Calculations on MnRuNiGa (space group F-43m) with MACE-MPA-0 (machine-learned potential) (remark: without LO-TO splitting) yield a highest optical phonon frequency at Γ of 213 1/cm.
Calculations on ordered GaSe₀.₇₅S₀.₂₅ (space group #8) with PBEsol+D3 (remark: doubtful: it includes the strain energy of another functional's geometry) yield a formation enthalpy of -0.60 eV per atom.
With r²SCAN, we obtain for Y₆AlSb₂ (space group #189) a unit-cell parameter a of 8.239 Å and a unit-cell edge length c of 4.365 Å.
With BLYP, we obtain for a substitutional Ag impurity at the In site in ZnIn₂ (space group #225) (1 in 16) (remark: doubtful) a density of electronic states g(E) within roughly 0.4 eV on either side of the Fermi level of 0.382 states/eV per atom.
With GGA-PBEsol, we obtain for CsK₃Na₄Se₂Te₂ (space group #107) a static dielectric constant κ of 9.5.
With r²SCAN, we obtain for neutral antisite La on the Mg sublattice in Mg₂LaSi₂ (space group #139) (25-atom cell, from the pure elements) an E_form of 0.88 eV.
With r²SCAN, we obtain for Ag₂MnSiS₄ (space group #121) a single-crystal elastic constant C33 of 86.06 GPa, a single-crystal elastic constant C44 of 19.35 GPa, a max. atomic spin moment ms of 4.378 μ_B, a Hill-averaged Poisson ratio of 0.378, a longitudinal sound velocity vl (polycrystalline) of 4.610 km s⁻¹ and a transverse wave speed cT in a polycrystalline solid of 2.044 km s⁻¹.
Calculations on Hf₅TaC₆(010) (space group #12) (9.7 Å film) with r²SCAN yield a surface energy per unit area of 3.71 J/m².
With GGA-PBEsol, we obtain for YSc₂InN₄ (space group #12) a unit-cell parameter a of 10.85 Å, a b-axis length of 3.277 Å, a unit-cell edge length c of 5.621 Å, a D_calc of 5.891 g/cm3, a nearest-neighbor distance averaged over all atoms of 2.272 Å and a conventional unit-cell parameter β of 99.49 degrees.
With GGA-PBEsol, we obtain for Y₂FeC₂(001) (space group #12) (16.9 Å film) a nearest-neighbor distance averaged over all atoms of 2.038 Å, a distance between the top and bottom atomic planes of the slab of 15.55 Å and a shortest interatomic contact of 1.762 Å.
With DD-RSH-CAM, we obtain for a substitutional Zn impurity at the Al site in AgAlSe₂O₈ (space group #12) (1 in 4) a net μ_spin per cell of 1 μ_B.
With GGA-PBEsol, we obtain for the (001) surface of Ta5NbMo6 (space group Immm) (13.5 Å film) a surface energy per unit area of 3.01 J/m².
With r²SCAN, we obtain for a substitutional Al impurity at the As site in Ti₂CAs (space group #194) (25% Al) a density of electronic states g(E) within roughly 0.4 eV on either side of the Fermi level of 0.501 states/eV per atom.
Calculations on Ba₂Mg₆Sn₃(101̄0) (space group #189) (7.6 Å film) with HISS (remark: doubtful: it includes the strain energy of another functional's geometry) yield a surface energy per unit area of 0.60 J/m².
With BEEF-vdW, we obtain for InHfZr₄N₄ (space group #8) a formation enthalpy of -0.80 eV per atom.
With r²SCAN+rVV10, we obtain for the (10-11) surface of MgMn2F6 (space group R-3) (9.2 Å film) an electron affinity (EA) of 2.89 eV.
With r²SCAN, we obtain for a substitutional Co impurity at the Ni site (next to 3 Al, 1 Cu, 3 Ni and 4 Ti) in Ti₂Ni₃CuAl₂ (space group #156) (1 in 12) a density of electronic states g(E) within roughly 0.4 eV on either side of the Fermi level of 0.545 states/eV per atom.
With HSE12s+SOC, we obtain for SrPd₂In(101̄0) (space group #166) (8.0 Å film) an electron work function of 3.20 eV.
With SCAN+rVV10, we obtain for WC-type molybdenum monocarbide a density of electronic states g(E) within roughly 0.4 eV on either side of the Fermi level of 0.213 states/eV per atom.
Calculations on a substitutional Pb impurity at the Mg site in MgPt₅P (space group #123) (1 in 4) with LDA yield a density of electronic states g(E) within roughly 0.4 eV on either side of the Fermi level of 0.330 states/eV per atom.
Calculations on Hf₃Zr₃CN₃ (space group #1) with r²SCAN yield a density of electronic states g(E) within roughly 0.4 eV on either side of the Fermi level of 0.511 states/eV per atom.
With HSE12s, we obtain for ZrIrGa₂(010) (space group #63) (9.7 Å film) (remark: doubtful: it includes the strain energy of another functional's geometry) a surface energy per unit area of 1.83 J/m².
Calculations on Hf₃Cu(110) (space group #123) (6.6 Å film) with rVV10 (remark: doubtful: it includes the strain energy of another functional's geometry) yield a surface energy per unit area of 1.97 J/m².
Calculations on a neutral B interstitial in Hf₂CoAl₃ (space group #194) (36-atom cell, from the pure elements) with r²SCAN (remark: doubtful) yield an E_form of 0.96 eV.